DFT results

amorphous Si2N2O, reaction Si-O + H2O → Si-OH + H-O of one molecule with one Si-O bond, at one 1.64 Å bond picked as typical, with the attacked Si bonded to 1 O and 3 N, and the leaving O to 2 Si at an angle of 128° to the bond; r2SCAN+rVV10 (remark: a learned potential made the glass); ΔE_ZPE (free gas + empty glass → pre-reactive complex) 0.09 eV
ClF₃ adsorbed on hydroxylated rutile SnO₂(110), with 4.7 terminal OH and 4.7 bridging OH per nm², coverage 0.78 per nm², intact; r2SCAN+rVV10 (remark: a bond of the surface opens); shortest Cl-O bond length between adsorbate and surface 1.98 Å; d_min(H···F) for O-H···F hydrogen bonds donated by the surface 1.46 Å; largest Δr(Cl–F) upon adsorption 0.247 Å
β-Ga2O3 (C2/m), Fe on Ga's site, charge 0, spin 5/2, on the Ga site with 6 O at a mean 2.00 Å, about Cs symmetry, nucleus: Fe with 6 O at 1.96 to 2.12 Å, part of the defect and with the most spin; DD-PBE0 on HSE06 geometries; site spin magnetisation (Voronoi-cell integration) 4.323 electrons
amorphous In-Ga-Zn-O (In:Ga:Zn = 2:1:2), Ga atom (neighbours O at 1.85, 1.86, 1.89 and 1.89 Å; nearest metal In at 3.02 Å; 2.02 Å from the defect) at an O vacancy (charge +1; the missing O was bonded to 1 In and 2 Ga; nearest metals Ga at 1.6 Å, Ga at 2.0 Å, In at 2.5 Å, Zn at 3.4 Å and Zn at 3.5 Å); HSE06 on r2SCAN geometries (remark: not checked against measurements; a learned potential made the glass; the structure isn't a minimum in HSE06; it may ionize in a larger cell; this method's Ga and In couplings were 30 to 70% too small in two measured radicals; the isotropic part lacks core polarization; this form is never the stable one in HSE06); isotropic hyperfine parameter for ⁶⁹Ga -9.8 MHz; ⁶⁹Ga principal hyperfine coupling (smallest in magnitude) -0.3 MHz; ⁶⁹Ga HFC tensor principal value of intermediate magnitude -14.4 MHz; largest-magnitude ⁶⁹Ga A-tensor principal component -14.9 MHz
Al3Zr (I4/mmm), 0.2 at.% excess Zr, D023 structure; r2SCAN + transition-state theory with r2SCAN vibrations (remark: this method missed its lab check on diffusion in compounds; a lower path may exist); local Arrhenius slope −k_B ∂ln D/∂(1/T) at 300 °C for net-transport, non-tracer D of Zr within the basal plane 2.35 eV; log10 of the mass-transport (not tracer) diffusion coefficient of Zr in cm²/s at 100 °C in the basal plane -36.4; log10 of the mass-transport (not tracer) diffusion coefficient of Zr in cm²/s at 300 °C in the basal plane -25.3; log10 of the mass-transport (not tracer) diffusion coefficient of Zr in cm²/s at 400 °C in the basal plane -22.3; basal-plane Arrhenius prefactor of the net-transport diffusivity of Zr, not tracer 2e-05 cm²/s; activation volume for net-transport (non-tracer) diffusion of Zr in the basal plane 0.83 atomic volumes
Cl transfer from adsorbed cyclo[C(CH₃)(SiCl)CHCHCHCH] to the Si-terminated PtSi(011) surface (indexed with b < a < c) to form adsorbed cyclo[C(CH₃)(Si)CHCHCHCH]; rev-vdW-DF2 (remark: this method missed its lab check; the surface itself rearranges); barrier height from the adsorbed reactant to the transition state 0.27 eV
single Cu adatom on Ta(110) with 0.25 ML Pd substituted into the top layer; transition-state theory on RPBE with r2SCAN+rVV10's prefactor (remark: not checked against measurements; the added element's arrangement is assumed); site-to-site jump frequency per path along the easiest direction at 25 °C 140000 s⁻¹; site-to-site jump frequency per path along the easiest direction at 100 °C 4e+06 s⁻¹; site-to-site jump frequency per path along the easiest direction at 250 °C 1.7e+08 s⁻¹; site-to-site jump frequency per path along the easiest direction at 400 °C 1.4e+09 s⁻¹
elementary step CHCHCHC* + * → CCHCHC* + H* on Rh(211); RPBE//rev-vdW-DF2 (remark: not checked against measurements); surface reaction energy ΔE, each adsorbate in its own cell 0.00 eV
amorphous In-Ga-Zn-O (In:Ga:Zn = 1:1:4), Zn atom (with a share of the trapped electrons; neighbours O at 1.97, 2.05 and 2.07 Å; nearest metal Zn at 2.50 Å; 1.58 Å from the defect) at an O vacancy holding one H (charge -1; as H on metal; the missing O was bonded to 4 Zn; nearest metals Zn at 1.1 Å, Zn at 1.6 Å, Zn at 2.2 Å, Zn at 3.2 Å and Zn at 3.3 Å); r2SCAN ΔSCF (remark: not checked against measurements; a learned potential made the glass; metals trap two of the electrons, and in HSE06 such forms are almost never as stable as charge +1; includes a lasting rearrangement of the glass; without the cell's charged background, about 0.2 eV higher per unit of positive charge); zinc 2p core-level binding energy minus its mean value in the film without defects 0.07 eV
RuAl (Pm3̄m, no. 221), bound He–vacancy pair, with the vacancy on the Al site,, He next to 7 Al and 7 Ru, one Ru atom moved from its own site to a site of Al; r²SCAN; energy quantum of the softest of the three localised helium vibrations with the host held fixed 54 meV; second-lowest of the three local vibrational mode energies of He (host atoms fixed) 54 meV; highest of the three localised-mode energies of helium (frozen host) 59 meV
gas-phase reaction IrF3 + NH3 → IrF2(NH2) + HF; PBE0-D3(BJ) (remark: not checked against measurements; a ground state's spin is unsure); ΔH_rxn at 298 K -77.1 kJ/mol; ΔS(298 K, 1 bar) for the reaction -28 J/(mol K)
gas-phase dissociative ionization e⁻ + RhMe(CO)4 → RhMe(CO)3⁺ + CO + 2 e⁻; ωB97M-V//ωB97X-D3(BJ) (remark: not checked against measurements; far from the other functionals); thermodynamic threshold energy at 0 K 8.50 eV